Pd5ZnIn2 (Pbam) / r2SCAN / Pd-4d N(E_F) per eV per Pd atom 0.12 / Zn-3d N(E_F) per eV per Zn atom 0.005 / In-5s N(E_F) per eV per In atom 0.081 / In-5p N(E_F) per eV per In atom 0.28
Mg2RhIn5 (Cmcm) / r2SCAN / Bader partial charge averaged over Mg sites 1.52 e / Bader partial charge averaged over Rh sites -1.89 e / Bader partial charge averaged over In sites -0.23 e
Rb2EuMgBi2 (P-4m2) / r2SCAN+U / AFM–PM transition temperature T_N 11 K / magnetic transition temperature from mean-field theory (MFT) 26 K / Curie-Weiss temperature θ_CW -32 K
V2OF8 (P2/c) / r2SCAN+rVV10 / VB1–VB2 splitting 0.00 eV
FeNbTe5 (Cmcm) / r2SCAN+rVV10 / shortest Fe–Te bond length 2.63 Å / shortest Nb–Te bond length 2.82 Å
monoclinic RuCoP4 (P2/m, monoclinic) / r2SCAN / ρλ figure of merit along the worst transport axis 79.7 ×10⁻¹⁶ Ω m²
LiCeCd6 (P4/mmm) / r2SCAN / computed band gap 0.00 eV
monoclinic V2MnMgO6 (C2/c, monoclinic) / r2SCAN+U / mean Bader basin volume V_Bader of Mg 4.8 Å3 / mean Bader basin volume V_Bader of Mn 9.2 Å3 / mean Bader basin volume V_Bader of V 8.4 Å3 / mean Bader basin volume V_Bader of O 14.1 Å3